Simulation summary

When P on the S site (PS) in Cu2GeS2Te (space group No. 44) (1 out of 10) is calculated with r2SCAN meta-GGA, the ΔE_sub is 1.02 eV.
We ran r2SCAN meta-GGA on Cd on the Pd site (CdPd) (site 1 of 2) in Mg-Pd-Cu compound MgPd2Cu (space group No. 139) (1 out of 16) and found that its ΔE_sub is 0.89 eV.
We ran MACE-MPA-0 (machine-learned potential) on Cu on the Ru site (CuRu) in Nb-Ru-Au compound Nb6RuAu (space group No. 200) (1 out of 4) and found that its ΔE_sub is 1.11 eV.
When Al on the Zn site (AlZn) (5-fold site) in CaPdZn2Ge (calcium palladium zinc germanide) (space group No. 5) (1 out of 10) is calculated with BLYP (remark: doubtful: it includes the strain energy of another functional's geometry), the ΔE_sub is -0.29 eV.
When Ba on the Sr site (BaSr) (site 3 of 3) in Sr3CaFe4O12 (strontium calcium iron oxide) (space group No. 38) (1 out of 6) is calculated with DFT (PBEsol), the ΔE_sub is 0.57 eV.
When S on the Te site (STe) in Sc7Te (scandium telluride) (space group No. 63) (1 out of 4) is calculated with PET-OMat-S (machine-learned potential), the ΔE_sub is -0.82 eV.
We ran DFT (PBEsol) on Zn on the Ag site (ZnAg) (next to 9 Ag and 1 Sc) in Sc-Ag compound ScAg5 (space group No. 123) (1 out of 20) and found that its ΔE_sub is -0.14 eV.
When Nb on the Hf site (NbHf) in HfZrN2 (hafnium zirconium nitride) (space group No. 59) (1 out of 8) is calculated with DFT (PBEsol), the ΔE_sub is 1.21 eV.
When Ge on the Ni site (GeNi) (site 1 of 2) in T′-Ni3La4O8 (1 out of 6) is calculated with r2SCAN+rVV10 (remark: doubtful: the cells may be in different spin or electronic states, so their differences needn't come from the stated change), the ΔE_sub is -0.33 eV.
When As substituting for N (site 4 of 4) in YSc6N7 (space group Immm) (1 in 14) is calculated with r2SCAN meta-GGA, the ΔE_sub is 4.02 eV.
When Na on the Ca site (NaCa) in Ba2CaTaO6 (barium calcium tantalum oxide) (space group No. 12) (1 out of 4) is calculated with optB88-vdW (remark: doubtful: it includes the strain energy of another functional's geometry), the ΔE_sub is 5.03 eV.
When Au on the In site (AuIn) in corundum-type In2O3 (1 out of 12) is calculated with PET-OMat-S (machine-learned potential), the ΔE_sub is 5.26 eV.